First-principles data

formula	symmetry	functional	net magnetization [μ_B/atom]
Li3BaCaPN4	P21	DFT (r2SCAN)	0.00